First-principles data

crystal, space group, case, experiment, theory, remark, calculated band gap E_g [eV]
trigonal AgGaS₂, P3m1, -, "AgGaS2 (chalcopyrite, I-42d): band gap = 2.64 eV", DFT (PBEsol), -, 0.7
hexagonal SbSc, P6₃/mmc, hexagonal wurtzite as starting point, -, hybrid DFT (HSE06), -, 0.0
hexagonal Ca₅Ir₃S₁₂, P6̄2m, -, -, DFT (PBEsol), -, 0.0
rhombohedral AsB₂Bi, R3m, "+2% [112̄0] uniaxial strain, lateral dimensions fixed", -, hybrid DFT (HSE06), -, 0.6
monoclinic Al₆As₆GaN, Cm, under uniaxial strain of +1.2% in the [100] direction, -, GLLB-SC, -, 1.1
monoclinic As₂NbP₂Ta, Pm, -, -, DFT (PBEsol), -, 0.0
triclinic Ag₂AlGaSe₆Zn₂, P1, "-4.5% [010] uniaxial strain, lateral dimensions fixed", -, DFT (r2SCAN), -, 0.9
rhombohedral MoSTe, R3̄m, -, -, r2SCAN+rVV10, -, 0.0
C38H40Cl6N6O2S2, P-1, -, -, r2SCAN+D3(BJ), doubtful: the cell isn't fully relaxed, 0.7
trigonal AlB₅N₆, P3m1, "-3.6% (101̄0) biaxial strain, out-of-plane dimension fixed", -, PBE0@PBE, -, 5.4
trigonal FeIO₆Rb, P312, -, -, hybrid DFT (HSE06), -, 3.0
Na2O, P-3m1, -, -, CAM-B3LYP, -, 4.6